Simulation summary

CrSnO2 [P63/mmc, no. 194], neutral vacancy on the Sn sublattice, 32-atom simulation cell
functional: r2SCAN+rVV10
remark: doubtful
electronic DOS in a window of about ±0.4 eV centered on the Fermi energy: 0.149 states/eV per atom
spin polarization near the Fermi level: 29.40 %

Hf3Zr4N7 [R3, no. 146], neutral vacancy on the Zr sublattice (site 1 of 2), 28 atoms per supercell, pure elements as reference
functional: PET-MAD-S 1.6 (machine-learned potential)
defect formation enthalpy ΔH_f: 2.09 eV

Sb4Te3 [R-3m, no. 166], S on the Te site (3-fold site), 16.7% S doping
functional: r2SCAN+SOC
calculated energy gap between occupied and unoccupied states: 0.104 eV

Nb2Mo2S7Se [Pm]
functional: rVV10
electronic DOS in a window of about ±0.4 eV centered on the Fermi energy: 0.558 states/eV per atom

Rh6NiAl5 (010) surface [Cmmm, no. 65], film 6.3 angstroms in thickness
functional: GGA-PBEsol
work function φ: 4.91 eV

La2SbTe3 [P4/nmm], (100) surface, 8.8 Å film
functional: DFT-LDA
CBM depth below vacuum: 4.65 eV

SnSi8C [Cm, no. 8], neutral vacancy on the Si sublattice (site 7 of 8), 30-atom simulation cell
functional: HSE06 hybrid DFT
electronic DOS in a window of about ±0.4 eV centered on the Fermi energy: 0.261 states/eV per atom

TiRuAl2 [F-43m, no. 216], neutral antisite Ru on the Al sublattice (next to 4 Al and 4 Ru), 32 atoms per supercell, pure elements as reference
functional: DFT-LDA
remark: doubtful: it includes the strain energy of another functional's geometry
defect formation enthalpy ΔH_f: 2.50 eV

Sc2ZrPd [P4/mmm, no. 123]
functional: HSE06 hybrid DFT
electronic DOS in a window of about ±0.4 eV centered on the Fermi energy: 0.824 states/eV per atom

TiVFeCo (110) surface [F-43m, no. 216], film 6.1 angstroms in thickness
functional: BEEF-vdW
work function φ: 4.65 eV

Ca2VN3 [Cmc21, no. 36], neutral vacancy on the N sublattice (5-fold site), 36-atom simulation cell
functional: r2SCAN+rVV10
total spin moment m_s of the cell: 1 μ_B
largest local magnetic moment (spin contribution): 0.555 μ_B

ScHfIrPd [F-43m], (110) surface, 11.5 Å film
functional: r2SCAN+SOC
work function φ: 3.89 eV